DFT results

Experiment gives SiO2 (amorphous) an electron mass of 0.5 m_e (film, tunnelling effective mass, thermally grown thin oxide, Fowler-Nordheim tunnelling). At the optB88-vdW level, beta-cristobalite SiO2 in I-42d (-2.4% equibiaxial strain in (100)) shows an electron band mass of 0.55 m_e.
According to MS-PBEl, Ce2O3 in P-3m1 has a spin polarisation of the electronic states near the Fermi level of 100 % and a highest spin magnetic moment among all atomic sites of 0.873 μ_B.
According to r2SCAN, TiCu2Al in Fm-3m (-2.4% biaxial strain in the (111) plane) has a computed E_g of 0.00 eV.
At the MACE-MPA-0 (machine-learned potential) level, HfNiSi2 in Cmcm shows a bulk elastic modulus of 146 GPa.
According to LDA, Mg2SOCl2 in C2 has a formation energy of -1.78 eV/atom.
According to HSE06+D3, CH7P7O4 in Pc has an electron band mass of 2.52 m_e.
At the r2SCAN level, TiCrMo2C2N2 in P-3m1 shows a computed E_g of 0.00 eV.
At the MACE-MPA-0 (machine-learned potential) level, Mn7Cr in I4/mmm (remark: without LO-TO splitting) shows a maximum zone-center phonon frequency (no LO-TO splitting) of 230 cm⁻¹.
At the rev-vdW-DF2 level, CSe2 in P63/mmc shows a formation energy of 1.52 eV/atom.
According to SCAN+rVV10, GdZn2SiGe in P4/nmm has a magnetic moment per atom of 1.43 Bohr magnetons per atom.
According to PET-OMat-S (machine-learned potential), NbMoSe4 in P-3m1 (remark: doubtful: it includes the strain energy of another functional's geometry) has a formation energy of -0.74 eV/atom.
According to MACE-MPA-0 (machine-learned potential), BaSr2O3 in C2/m has a transverse acoustic velocity v_T in polycrystalline form of 3.006 km s⁻¹ and an elastic Debye temperature θ_D of 372.6 K.